DFT results

We ran PBEsol on Nb4Au (C2/m) and found that its density of states within about 0.2 eV of the Fermi level is 0.903 states/eV per atom. We ran LDA on the (100) surface of Cs2IrCl4Br2 (I4/mmm) (3.7 Å film) and found that its density of states within about 0.2 eV of the Fermi level is 1.037 states/eV per atom, its spin polarisation near the Fermi level is -69.41 % and its largest spin moment on one atom is 0.561 μB. We ran r²SCAN on a (001) film of Mg3PdIn (about 9 Å thick (on the ordered crystal's own axes)) (remark: doubtful) and found that its density of states within about 0.2 eV of the Fermi level is 0.542 states/eV per atom. We ran vdW-DF-cx on Hf<sub>3</sub>C<sub>2</sub>N (No. 164) and found that its density of states within about 0.2 eV of the Fermi level is 0.158 states/eV per atom. When the (001) facet of Sc<sub>6</sub>Ru<sub>5</sub>Co (No. 71) (13.4 Å thin film) is calculated with r²SCAN, the density of states within about 0.2 eV of the Fermi level is 0.614 states/eV per atom. We ran HSE06 on the (100) facet of LaAg<sub>2</sub>Sn<sub>2</sub> (No. 139) (9.0 Å thin film) (remark: doubtful) and found that its density of states within about 0.2 eV of the Fermi level is 0.479 states/eV per atom. We ran r²SCAN on the (110) facet of ZrRuIn (No. 63) (8.1 Å thin film) and found that its density of states within about 0.2 eV of the Fermi level is 0.598 states/eV per atom. We ran r²SCAN+rVV10 on the (101) facet of CaCu<sub>8</sub>As<sub>4</sub> (No. 87) (3.6 Å thin film) and found that its density of states within about 0.2 eV of the Fermi level is 0.526 states/eV per atom. We ran HSE06 on the (100) facet of YbCuAs<sub>2</sub> (No. 129) (7.8 Å thin film) and found that its density of states within about 0.2 eV of the Fermi level is 0.366 states/eV per atom. When the (110) facet of Ta<sub>5</sub>Rh (No. 123) (4.6 Å thin film) is calculated with PBEsol, the density of states within about 0.2 eV of the Fermi level is 1.351 states/eV per atom. When a (100)-oriented slab of VZnGa<sub>2</sub> (slab thickness of about 9 Å) is calculated with vdW-DF-C09, the density of states within about 0.2 eV of the Fermi level is 0.727 states/eV per atom, the spin polarisation near the Fermi level is -1.11 % and the largest spin moment on one atom is 1.759 μB. We ran HSE06 on the (001) facet of V<sub>7</sub>Mo<sub>2</sub> (No. 12) (8.5 Å thin film) and found that its density of states within about 0.2 eV of the Fermi level is 0.947 states/eV per atom. We ran LDA on the (001) facet of CrB-type yttrium monosilicide (22.8 Å thin film) and found that its density of states within about 0.2 eV of the Fermi level is 0.600 states/eV per atom. When SrHgPb (No. 186) is calculated with rev-vdW-DF2 (remark: doubtful), the density of states within about 0.2 eV of the Fermi level is 0.255 states/eV per atom. When PdTe<sub>5</sub> (No. 10) is calculated with r²SCAN-L, the density of states within about 0.2 eV of the Fermi level is 0.408 states/eV per atom. When the (001) facet of Ti<sub>3</sub>CN<sub>2</sub> (No. 63) (8.5 Å thin film) is calculated with HSE06, the density of states within about 0.2 eV of the Fermi level is 0.238 states/eV per atom.